Task: estimate the optB88-vdW result for Pt3Ni5Si4 in I-42m.
Answer: average volume per atom 13.9 Å³/atom

Q: What does r²SCAN give for ordered Hf0.5Zr1.5Pd in P4mm?
A: The bulk modulus K is 133 GPa.

Q: What does rVV10 give for Re incorporated on the Ti sublattice in titanium trisulphide (TiS3) in P21/m (on 1 of 8 sublattice sites) (remark: doubtful)?
A: The net spin magnetisation per cell is 0.111 μB and the maximum spin magnetic moment on a single atom is 0.027 μB.

Q: What does PBEsol give for the (100) surface plane of ordered In0.2Ga0.8P in I-4m2 (5.9 Å thick)?
A: The E_surf is 0.88 J m-2.

Task: estimate the LDA result for the (11-20) surface of MgYAu2Zn2 in P-3m1 (4.4 Å film) (remark: doubtful: it includes the strain energy of another functional's geometry).
Answer: E_surf 1.58 J m-2

Task: estimate the PBEsol result for Nb incorporated on the Mo sublattice (site 2 of 4) in AgPt2Mo9 in P2/m (on 1 of 18 sublattice sites).
Answer: ΔE_sub -0.26 eV

Task: estimate the PBEsol result for the (11-20) surface of CaPtP in P-6m2 (22.1 Å film).
Answer: mean density of states in a window of roughly ±0.2 eV centred on EF 0.481 states/eV per atom

Q: What does mBEEF give for the (11-20) surface of Na3LaCl6 in R-3 (10.5 Å film)?
A: The IP is 7.39 eV.

Q: What does MS-PBEl give for Y incorporated on the Ba sublattice (site 1 of 2) in Ir2ScBa3O9 in P-3m1 (on 1 of 6 sublattice sites) (remark: doubtful: it includes the strain energy of another functional's geometry)?
A: The ΔE_sub is -1.35 eV.

Q: What does HSE06 give for a slab model of the (11-20) surface of NiCaSi2 (thickness ≈ 8 Å, indices referred to the ordered cell)?
A: The calculated energy band gap is 0.00 eV.

Task: estimate the r²SCAN result for Zn incorporated on the Ag sublattice in Ag2Ba in Cmmm (on 1 of 16 sublattice sites) (remark: doubtful).
Answer: mean density of states in a window of roughly ±0.4 eV centred on EF 0.438 states/eV per atom

Q: What does BEEF-vdW give for the (110) surface plane of PtSrO3 in Cmcm (9.2 Å thick)?
A: The E_vac − E_CBM is 4.58 eV.

Q: What does HSE06 give for a neutral Ir vacancy (12-fold site) in Y2HfIr3 in P4/mmm (24-atom cell)?
A: The mean density of states in a window of roughly ±0.4 eV centred on EF is 0.414 states/eV per atom.

Q: What does optB88-vdW give for Mo incorporated on the Ru sublattice in CsCl-type RuV (on 1 of 16 sublattice sites) (remark: doubtful: it includes the strain energy of another functional's geometry)?
A: The ΔE_sub is -0.56 eV.

Task: estimate the r²SCAN+rVV10 result for the (100) surface plane of Cu2AgNi in I4/mmm (7.5 Å thick) (remark: doubtful).
Answer: mean density of states in a window of roughly ±0.2 eV centred on EF 0.569 states/eV per atom

Task: estimate the HSEsol result for the (11-20) surface plane of NdRbS2 in R-3m (4.1 Å thick).
Answer: calculated energy band gap 3.57 eV